Calculated properties

We ran PET-OMat-S (machine-learned potential) on Zr2Ta2C3 (zirconium tantalum carbide) (space group C2/m) (sheared by +1.5% between the [001] and [010] axes) and found that its energy relative to the unstrained cell is 1.405 meV/atom and its shear stress is 2.161 GPa.
We ran HSE06 on the Ag-In-Ga compound AgInGa5 (space group P4/mmm) ((110) in-plane biaxial strain of +2.4%, no out-of-plane cell relaxation) (remark: doubtful) and found that its energy relative to the unstrained cell is 6.150 meV/atom.
We ran SevenNet-l3i5 (machine-learned potential) on LaCuO3 (lanthanum copper oxide) (space group R-3c) (-1% uniaxial deformation along [0001]) and found that its energy relative to the unstrained cell is 0.624 meV/atom and its uniaxial stress, positive in tension is -1.688 GPa.
We ran MEAM (force field) on Mn6Fe3Co2Ni (space group Cm) (+1.5% biaxial strain in the (001) plane) and found that its energy relative to the unstrained cell is 3.104 meV/atom and its mean in-plane stress, positive in tension is 2.697 GPa.
We ran r2SCAN on Rb2K2ZnP2 (rubidium potassium zinc phosphide) (space group R-3m) (+1.2% uniaxial deformation along [1-100]) and found that its energy relative to the unstrained cell is 0.362 meV/atom and its uniaxial stress, positive in tension is 0.289 GPa.
We ran MACE-MPA-0 (machine-learned potential) on Hf4WN4 (hafnium tungsten nitride) (space group I4/m) ((100) in-plane biaxial strain of +3.6%, no out-of-plane cell relaxation) and found that its energy relative to the unstrained cell is 52.34 meV/atom and its mean in-plane stress, positive in tension is 17.27 GPa.
We ran r²SCAN+D3(BJ) on laitakarite (Bi4Se3) (+1.2% uniaxial deformation along [0001]) and found that its energy relative to the unstrained cell is 0.332 meV/atom and its uniaxial stress, positive in tension is 0.284 GPa.
When CdZn4SeTe4 (space group Cm) (+3.6% shear strain between [0001] and [1-100]) is calculated with Stillinger-Weber (force field), the energy relative to the unstrained cell is 2.508 meV/atom and the shear stress is 0.787 GPa.
When SiO2 (space group Cc) (under biaxial strain of -0.75% in the (001) plane) is calculated with PBEsol, the energy relative to the unstrained cell is 0.536 meV/atom and the mean in-plane stress, positive in tension is -0.400 GPa.
When molybdite (MoO3) (under biaxial strain of +0.8% in the (100) plane) is calculated with r²SCAN+rVV10, the energy relative to the unstrained cell is 1.049 meV/atom and the mean in-plane stress, positive in tension is 1.843 GPa.
We ran PET-OMat-S (machine-learned potential) on Ba6Ni5O15 (barium nickel oxide) (space group R32) (under biaxial strain of +2% in the (10-10) plane) and found that its energy relative to the unstrained cell is 6.503 meV/atom and its mean in-plane stress, positive in tension is 3.534 GPa.
When Sr2Au2PAs (space group P-6m2) (uniaxially strained by +2.4% along [11-20], zero transverse strain) is calculated with r2SCAN, the energy relative to the unstrained cell is 6.199 meV/atom and the uniaxial stress, positive in tension is 3.438 GPa.
When wadsleyite-type Zn2SiO4 (under biaxial strain of -1.5% in the (001) plane) is calculated with PBEsol, the energy relative to the unstrained cell is 4.202 meV/atom and the mean in-plane stress, positive in tension is -4.531 GPa.
When the Np-Sn compound NpSn3 (space group P4/mmm) (under biaxial strain of +0.5% in the (100) plane) is calculated with MACE-MPA-0 (machine-learned potential), the energy relative to the unstrained cell is 0.380 meV/atom and the mean in-plane stress, positive in tension is 0.479 GPa.
When Al4SnGeTe2 (space group I-4) (-2.4% uniaxial strain along [110]) is calculated with MACE-MPA-0 (machine-learned potential), the energy relative to the unstrained cell is 3.080 meV/atom and the uniaxial stress, positive in tension is -1.430 GPa.
When HfPtGe (hafnium platinum germanide) (space group Pnma) (under biaxial strain of +0.5% in the (010) plane) is calculated with PBEsol, the energy relative to the unstrained cell is 0.767 meV/atom and the mean in-plane stress, positive in tension is 1.462 GPa.
When montroydite (HgO) (space group Pnma) (+0.75% uniaxial strain along [100]) is calculated with PBEsol+D3(BJ) (remark: doubtful: it relaxed to a cell whose proportions differ from the given one's by over 8%), the energy relative to the unstrained cell is 0.156 meV/atom and the uniaxial stress, positive in tension is 0.458 GPa.
When ZrHfSe2Te2 (space group P2/m) (+3% uniaxial strain along [100]) is calculated with vdW-DF3-opt1, the energy relative to the unstrained cell is 2.433 meV/atom and the uniaxial stress, positive in tension is 0.891 GPa.
When PtN2 (space group Pa-3) (+0.5% uniaxial strain along [001]) is calculated with r2SCAN, the energy relative to the unstrained cell is 0.532 meV/atom and the uniaxial stress, positive in tension is 3.632 GPa.
When GaAl4P4As (space group R3m) (sheared by +3.6% between the [0001] and [11-20] axes) is calculated with GFN1-xTB (tight binding), the energy relative to the unstrained cell is 2.764 meV/atom and the shear stress is 1.136 GPa.
We ran r²SCAN+D3(BJ) on Ga8Te3Se5 (space group P3m1) (under biaxial strain of +4.5% in the (0001) plane) and found that its energy relative to the unstrained cell is 33.11 meV/atom and its mean in-plane stress, positive in tension is 4.128 GPa.
We ran r²SCAN+D3(BJ) on Hf2SSe3 (space group P3m1) (-3% biaxial strain in the (0001) plane) (remark: doubtful) and found that its energy relative to the unstrained cell is 23.47 meV/atom.
When Cd2Al2SiGeO8F2 (space group C2) (-2.4% uniaxial deformation along [010]) is calculated with PBEsol, the energy relative to the unstrained cell is 4.646 meV/atom and the uniaxial stress, positive in tension is -5.659 GPa.
When Ni2Se3 (nickel selenide) (space group R-3) (under biaxial strain of -1% in the (0001) plane) is calculated with PET-MAD-S 1.6 (machine-learned potential), the energy relative to the unstrained cell is 1.594 meV/atom and the mean in-plane stress, positive in tension is -1.458 GPa.